Calculated properties

α-AlF3(01-12) at its fivefold site, reaction Al* + 3 F* + Hacnac(g) → Al vacancy + AlF2(acnac)(g) + HF(g) (acnac = 4-iminopent-2-en-2-olate) at a top Al atom (originally bonded to 5 F), 1.92 nm² cell
functional: r²SCAN+rVV10
remark: this method missed its lab check on which materials etch
net reaction energy per atom removed: 4.61 eV

HfF<sub>4</sub>(100), reaction Hf* + 4 F* + 2 HCl(g) → Hf vacancy + HfF2Cl2(g) + 2 HF(g) at a top Hf atom (originally bonded to 6 F), surface area of 1.52 nm² per cell
functional: HSE06-D3(BJ)//r²SCAN+rVV10
remark: r2SCAN+rVV10 missed its lab check on which materials etch
net reaction energy per atom removed: 3.48 eV